DFT results

formula  case  functional  remark  result
FSG (SiOF) with 7 at.% F (modeled as Si₃₆F₈O₆₈)  one NH3 molecule, at one cell's bottleneck, in a ring of 8 Si and 8 O atoms, centred 1.71 Å from the nearest atom of the undisturbed glass, closest contact H to O 2.15 Å  r²SCAN on r²SCAN+rVV10 geometries  not checked against measurements; the glass is a bond-switching model; a lower path may be missing  overall permeation barrier along the optimal minimum-energy path (MEP) through the glass, referenced to the isolated gas species 0.70 eV; diffusion barrier (highest point on the lowest-barrier path through the glass, relative to the lowest-energy site) 1.09 eV
clean Mo(110)  dicarbonyl(methylcyclopentadienyl)(nitrosyl)molybdenum adsorbed on a full inhibitor layer of acetylacetone (enol) (bound by Hacac → C5H7O2* + ½ H2; 3.3 per nm²), 1.54 nm² cell  r²SCAN+rVV10  not checked against measurements  adsorption energy of the intact molecule, negative when bound -0.65 eV